Task: estimate the DFT-HSE06 result for a (110)-oriented film of Cu1 Hf1 Ti1 (about 11 Å thick, with Pd for the outermost Cu).
Answer: calculated E_gap 0.0 eV

Task: estimate the DFT-HSE06 result for Nb2 Ru3 Ti1 (P4/mmm).
Answer: calculated E_gap 0.0 eV

Task: estimate the DFT-PBEsol result for the (100) surface plane of Ba1 Pd1 Si3 (I4mm) (8.7 Å film).
Answer: calculated E_gap 0.0 eV

Task: estimate the HSE06+D3 result for S1 Se5 Sn2 Zr1 (Cm).
Answer: calculated E_gap 1.0 eV

Q: What does r2SCAN+SOC give for the (001) surface plane of Ga1 O1 (P41212) (13.5 Å film)?
A: The calculated E_gap is 0.0 eV.

Q: What does DFT-HSE06 give for N1 Sc2 Sn1 (R-3m)?
A: The calculated E_gap is 0.0 eV.

Task: estimate the SCAN+rVV10 result for a (10-10)-oriented film of Cu2 Mg1 Sc1 (about 11 Å thick (on the ordered crystal's own axes), with Au for the outermost Cu).
Answer: calculated E_gap 0.0 eV

Task: estimate the DFT-PBEsol result for the (100) surface plane of As1 Cu1 Pd1 Sb1 Sr1 (P4/nmm) (6.8 Å film).
Answer: calculated E_gap 0.0 eV